Calculated properties

r2SCAN + SOC gives NaGeO(AsO4) in C2/c a SOC-corrected r2SCAN band gap of 3.14 eV.

r2SCAN + SOC gives CdGeI4 in C2/m a SOC-corrected r2SCAN band gap of 2.16 eV.

r2SCAN + SOC predicts that VO2F in Cc has a SOC-corrected r2SCAN band gap of 2.00 eV.

r2SCAN + SOC gives Ra4NpN5 in I4 a SOC-corrected r2SCAN band gap of 0.43 eV.

r2SCAN + SOC gives FrYPo2 in P63/mmc a SOC-corrected r2SCAN band gap of 0.66 eV.

r2SCAN + SOC predicts that Bi6Ti3TeO18 in P1 has a SOC-corrected r2SCAN band gap of 2.83 eV.

r2SCAN + SOC gives Y3ScS6 in Pnnm a SOC-corrected r2SCAN band gap of 0.88 eV.

r2SCAN + SOC predicts that Sr3Ga3TaSi2O14 in P321 has a SOC-corrected r2SCAN band gap of 4.69 eV.